Computed values

Compound & Case & Method & Remark & Result \\
\hline
Si(001)-(2×1) with all other surface sites capped by H & reaction Sb(CH3)3(g) → Sb(CH3)2* + CH3* (dissociative adsorption) at neighbouring atoms of two dimers in one row (bare Si and bare Si), slab model with a 2.36 nm² lateral cell & r2SCAN+rVV10 & not checked against measurements & adsorption energy before reaction (negative if bound) -1.42 eV; reaction energy (from the separated reactants to the product) -3.02 eV \\
α-cristobalite SiO2(101) with 4.9 single silanols per nm² & reaction O-GeH3* + H2O → O-GeH2(OH)* + H2 (co-reactant's ligand exchange; following O-H* + Ge2H6 → O-GeH3* + GeH4; the grafted Ge is bonded to one O of the surface; GeH3 = germyl), 1.63 nm² cell & RPBE//r2SCAN+rVV10 & not checked against measurements & adsorption energy before reaction (negative if bound) -0.31 eV; reaction energy (from the separated reactants to the separated products) -0.33 eV; reaction energy (from the separated reactants to the adsorbed products, before desorption) -0.30 eV; desorption energy of the gaseous product -0.03 eV \\